| Compound | System | Method | Remark | Initial-state O 1s core-level binding energy shift relative to the O average in the defect-free film [eV] | Defect-induced initial-state shift in the O 1s binding energy of the same atom [eV] |
|---|---|---|---|---|---|
| InGaZnO4 in the amorphous state | O atom (bonded to 1 In, 1 Ga and 2 Zn; 2.74 Å from the defect) at interstitial H (charge -1; as H on metal; nearest metals Zn at 1.7 Å, Zn at 1.8 Å, In at 2.2 Å, Zn at 2.5 Å and In at 3.2 Å) | r2SCAN | not checked against measurements; a learned potential made the glass; usually not the lowest form at this charge; without the cell's charged background, about 0.2 eV higher per unit of positive charge; with the core hole its sign may differ | 0.74 | 0.03 |